First-principles data

Compound; Case; Functional; Remark; Thickness below which it is more stable than the monoclinic (P21/c) phase (at that phase's density) [nm]
a free film of non-polar orthorhombic (Pbcn) Hf0.5Zr0.5O2; with water at a chemical potential of -1.0 eV from a free molecule's energy at 0 K, from bulk and surface energies alone; r2SCAN on r2SCAN+rVV10 geometries; "the same calculation in r2SCAN+rVV10 missed its lab check; rough under about 2 nm"; 0.54